PBE+D3(BJ) gives trigonal TaWSe₄ (space group #164) (uniaxial strain ∥ [11̄00]: +0.8%) a density of states within about 0.4 eV of the Fermi level of 0.352 states/eV per atom, an energy relative to the unstrained cell of 0.634 meV/atom and a uniaxial stress, positive in tension of 1.286 GPa.